Relaxed structures from a DFT study of these cases:
- triangular 6-atom Ir islands on the (111) surface of Ir (Fm-3m); unreconstructed, one layer high on the crystal's own sites, 6×6 cell, one bounded by A steps (square microfacets) and one by B steps (triangular microfacets)
- a triangular 6-atom Ir island on the (111) surface of Ir (Fm-3m); unreconstructed, one layer high on the crystal's own sites, 6×6 cell

They can include metastable forms, forms that only their symmetry keeps from distorting, and reference structures, such as a clean host or a free molecule. Many lattices were held, and may come from another functional.

A slab (4 Ir atoms), relaxed in PBEsol with the first 2 atoms held:
4
Lattice="2.712 0 0 1.356 2.3487 0 0 0 20.6" pbc="T T F"
Ir 0 0 5.478
Ir 1.356 0.783 7.693
Ir 2.712 1.566 9.868
Ir 0 0 12.042

A slab (150 Ir atoms), relaxed in PBEsol with the first 72 atoms held:
150
Lattice="16.2722 0 0 8.1361 14.0922 0 0 0 20.6" pbc="T T F"
Ir 0 0 5.478
Ir 2.712 0 5.478
Ir 5.424 0 5.478
Ir 8.136 0 5.478
Ir 10.848 0 5.478
Ir 13.56 0 5.478
Ir 1.356 2.349 5.478
Ir 4.068 2.349 5.478
Ir 6.78 2.349 5.478
Ir 9.492 2.349 5.478
Ir 12.204 2.349 5.478
Ir 14.916 2.349 5.478
Ir 2.712 4.697 5.478
Ir 5.424 4.697 5.478
Ir 8.136 4.697 5.478
Ir 10.848 4.697 5.478
Ir 13.56 4.697 5.478
Ir 16.272 4.697 5.478
Ir 4.068 7.046 5.478
Ir 6.78 7.046 5.478
Ir 9.492 7.046 5.478
Ir 12.204 7.046 5.478
Ir 14.916 7.046 5.478
Ir 17.628 7.046 5.478
Ir 5.424 9.395 5.478
Ir 8.136 9.395 5.478
Ir 10.848 9.395 5.478
Ir 13.56 9.395 5.478
Ir 16.272 9.395 5.478
Ir 18.984 9.395 5.478
Ir 6.78 11.743 5.478
Ir 9.492 11.743 5.478
Ir 12.204 11.743 5.478
Ir 14.916 11.743 5.478
Ir 17.628 11.743 5.478
Ir 20.34 11.743 5.478
Ir 1.356 0.783 7.693
Ir 4.068 0.783 7.693
Ir 6.78 0.783 7.693
Ir 9.492 0.783 7.693
Ir 12.204 0.783 7.693
Ir 14.916 0.783 7.693
Ir 2.712 3.132 7.693
Ir 5.424 3.132 7.693
Ir 8.136 3.132 7.693
Ir 10.848 3.132 7.693
Ir 13.56 3.132 7.693
Ir 16.272 3.132 7.693
Ir 4.068 5.48 7.693
Ir 6.78 5.48 7.693
Ir 9.492 5.48 7.693
Ir 12.204 5.48 7.693
Ir 14.916 5.48 7.693
Ir 17.628 5.48 7.693
Ir 5.424 7.829 7.693
Ir 8.136 7.829 7.693
Ir 10.848 7.829 7.693
Ir 13.56 7.829 7.693
Ir 16.272 7.829 7.693
Ir 18.984 7.829 7.693
Ir 6.78 10.178 7.693
Ir 9.492 10.178 7.693
Ir 12.204 10.178 7.693
Ir 14.916 10.178 7.693
Ir 17.628 10.178 7.693
Ir 20.34 10.178 7.693
Ir 8.136 12.526 7.693
Ir 10.848 12.526 7.693
Ir 13.56 12.526 7.693
Ir 16.272 12.526 7.693
Ir 18.984 12.526 7.693
Ir 21.696 12.526 7.693
Ir 2.709 1.564 9.887
Ir 5.422 1.567 9.871
Ir 8.138 1.567 9.871
Ir 10.852 1.564 9.887
Ir 13.562 1.57 9.874
Ir 16.27 1.57 9.874
Ir 4.068 3.912 9.871
Ir 6.78 3.914 9.869
Ir 9.493 3.912 9.871
Ir 12.202 3.902 9.877
Ir 14.916 3.908 9.871
Ir 17.63 3.902 9.877
Ir 5.426 6.265 9.871
Ir 8.134 6.265 9.871
Ir 10.846 6.262 9.875
Ir 13.559 6.259 9.868
Ir 16.274 6.259 9.868
Ir 18.987 6.262 9.875
Ir 6.78 8.616 9.887
Ir 9.48 8.617 9.877
Ir 12.2 8.612 9.868
Ir 14.916 8.612 9.863
Ir 17.633 8.612 9.868
Ir 20.352 8.617 9.877
Ir 8.141 10.96 9.874
Ir 10.842 10.964 9.871
Ir 13.558 10.964 9.868
Ir 16.275 10.964 9.868
Ir 18.99 10.964 9.871
Ir 21.692 10.96 9.874
Ir 9.495 13.305 9.874
Ir 12.194 13.317 9.877
Ir 14.916 13.312 9.875
Ir 17.638 13.317 9.877
Ir 20.338 13.305 9.874
Ir 23.052 13.309 9.89
Ir 0.044 0.025 11.999
Ir 5.426 -0.001 12.045
Ir 8.134 -0.001 12.045
Ir 13.516 0.025 11.999
Ir 6.78 2.346 12.042
Ir 2.712 4.699 12.045
Ir 5.421 4.699 12.042
Ir 8.139 4.699 12.042
Ir 10.848 4.699 12.045
Ir 13.559 4.698 12.041
Ir 16.274 4.698 12.041
Ir 4.066 7.045 12.045
Ir 9.494 7.045 12.045
Ir 12.209 7.049 12.042
Ir 17.623 7.049 12.042
Ir 14.916 7.051 12.04
Ir 10.848 9.393 12.041
Ir 13.564 9.392 12.04
Ir 16.268 9.392 12.04
Ir 18.985 9.393 12.041
Ir 6.78 11.693 11.999
Ir 12.205 11.745 12.041
Ir 14.916 11.738 12.042
Ir 17.627 11.745 12.041
Ir 2.749 0.006 12.125
Ir 10.812 0.006 12.125
Ir 1.38 2.377 12.125
Ir 4.092 2.363 12.057
Ir 9.468 2.363 12.057
Ir 12.181 2.377 12.125
Ir 14.916 2.411 12.114
Ir 6.78 7.018 12.057
Ir 5.411 9.36 12.125
Ir 8.149 9.36 12.125
Ir 9.546 11.713 12.114
Ir 20.287 11.713 12.114
Ir 14.916 0.737 14.109
Ir 8.097 12.549 14.109
Ir 21.736 12.549 14.109
Ir 1.194 0.689 14.158
Ir 12.366 0.689 14.158
Ir 6.78 10.365 14.158

A slab (150 Ir atoms), relaxed in PBEsol with the first 72 atoms held:
150
Lattice="16.2722 0 0 8.1361 14.0922 0 0 0 20.6" pbc="T T F"
Ir 0 0 5.478
Ir 2.712 0 5.478
Ir 5.424 0 5.478
Ir 8.136 0 5.478
Ir 10.848 0 5.478
Ir 13.56 0 5.478
Ir 1.356 2.349 5.478
Ir 4.068 2.349 5.478
Ir 6.78 2.349 5.478
Ir 9.492 2.349 5.478
Ir 12.204 2.349 5.478
Ir 14.916 2.349 5.478
Ir 2.712 4.697 5.478
Ir 5.424 4.697 5.478
Ir 8.136 4.697 5.478
Ir 10.848 4.697 5.478
Ir 13.56 4.697 5.478
Ir 16.272 4.697 5.478
Ir 4.068 7.046 5.478
Ir 6.78 7.046 5.478
Ir 9.492 7.046 5.478
Ir 12.204 7.046 5.478
Ir 14.916 7.046 5.478
Ir 17.628 7.046 5.478
Ir 5.424 9.395 5.478
Ir 8.136 9.395 5.478
Ir 10.848 9.395 5.478
Ir 13.56 9.395 5.478
Ir 16.272 9.395 5.478
Ir 18.984 9.395 5.478
Ir 6.78 11.743 5.478
Ir 9.492 11.743 5.478
Ir 12.204 11.743 5.478
Ir 14.916 11.743 5.478
Ir 17.628 11.743 5.478
Ir 20.34 11.743 5.478
Ir 1.356 0.783 7.693
Ir 4.068 0.783 7.693
Ir 6.78 0.783 7.693
Ir 9.492 0.783 7.693
Ir 12.204 0.783 7.693
Ir 14.916 0.783 7.693
Ir 2.712 3.132 7.693
Ir 5.424 3.132 7.693
Ir 8.136 3.132 7.693
Ir 10.848 3.132 7.693
Ir 13.56 3.132 7.693
Ir 16.272 3.132 7.693
Ir 4.068 5.48 7.693
Ir 6.78 5.48 7.693
Ir 9.492 5.48 7.693
Ir 12.204 5.48 7.693
Ir 14.916 5.48 7.693
Ir 17.628 5.48 7.693
Ir 5.424 7.829 7.693
Ir 8.136 7.829 7.693
Ir 10.848 7.829 7.693
Ir 13.56 7.829 7.693
Ir 16.272 7.829 7.693
Ir 18.984 7.829 7.693
Ir 6.78 10.178 7.693
Ir 9.492 10.178 7.693
Ir 12.204 10.178 7.693
Ir 14.916 10.178 7.693
Ir 17.628 10.178 7.693
Ir 20.34 10.178 7.693
Ir 8.136 12.526 7.693
Ir 10.848 12.526 7.693
Ir 13.56 12.526 7.693
Ir 16.272 12.526 7.693
Ir 18.984 12.526 7.693
Ir 21.696 12.526 7.693
Ir 2.714 1.567 9.905
Ir 5.422 1.567 9.905
Ir 8.129 1.566 9.875
Ir 10.846 1.565 9.866
Ir 13.562 1.565 9.866
Ir 16.28 1.566 9.875
Ir 4.068 3.913 9.905
Ir 6.774 3.911 9.892
Ir 9.493 3.913 9.867
Ir 12.204 3.916 9.868
Ir 14.915 3.913 9.867
Ir 17.634 3.911 9.892
Ir 5.421 6.257 9.875
Ir 8.136 6.265 9.867
Ir 10.849 6.263 9.866
Ir 13.56 6.263 9.866
Ir 16.272 6.265 9.867
Ir 18.988 6.257 9.875
Ir 6.778 8.61 9.866
Ir 9.493 8.611 9.868
Ir 12.204 8.611 9.866
Ir 14.915 8.611 9.868
Ir 17.63 8.61 9.866
Ir 20.34 8.598 9.875
Ir 8.137 10.963 9.866
Ir 10.847 10.96 9.867
Ir 13.562 10.96 9.867
Ir 16.272 10.963 9.866
Ir 18.985 10.961 9.873
Ir 21.696 10.961 9.873
Ir 9.496 13.316 9.875
Ir 12.204 13.316 9.892
Ir 14.912 13.316 9.875
Ir 17.616 13.316 9.875
Ir 20.34 13.309 9.873
Ir 23.064 13.316 9.875
Ir 10.849 -0.001 12.043
Ir 13.559 -0.001 12.043
Ir 4.068 2.349 12.024
Ir 9.528 2.349 12.047
Ir 12.204 2.349 12.041
Ir 14.88 2.349 12.047
Ir 8.172 4.718 12.041
Ir 10.852 4.703 12.041
Ir 13.556 4.703 12.041
Ir 16.236 4.718 12.041
Ir 9.499 7.047 12.041
Ir 12.204 7.046 12.04
Ir 14.91 7.047 12.041
Ir 6.799 7.077 12.047
Ir 17.61 7.077 12.047
Ir 5.424 9.396 12.043
Ir 8.136 9.395 12.041
Ir 10.851 9.388 12.041
Ir 13.558 9.388 12.041
Ir 16.272 9.395 12.041
Ir 18.984 9.396 12.043
Ir 6.779 11.743 12.043
Ir 9.474 11.712 12.047
Ir 12.204 11.702 12.041
Ir 14.934 11.712 12.047
Ir 17.63 11.743 12.043
Ir 20.34 11.743 12.044
Ir 0 0 12.126
Ir 8.137 0 12.126
Ir 6.879 2.403 12.115
Ir 17.53 2.403 12.115
Ir 5.521 4.755 12.115
Ir 18.887 4.755 12.115
Ir 4.068 7.047 12.126
Ir 10.846 13.979 12.115
Ir 13.562 13.979 12.115
Ir 4.068 0.836 14.147
Ir 1.518 0.876 14.134
Ir 6.618 0.876 14.134
Ir 2.758 3.105 14.147
Ir 5.378 3.105 14.147
Ir 4.068 5.294 14.134
